First-principles data

Compound & System & Theory & Remark & Solute binding energy relative to a substitutional site in bulk Cu, negative if bound [eV] \\
\hline
Al at the Σ13 (320)[001] symmetric tilt grain boundary in fcc Cu & substituting for Cu 1.7 Å from the boundary plane, one solute atom per 0.69 nm² & DFT (r2SCAN) & this method missed its lab check & -0.03 \\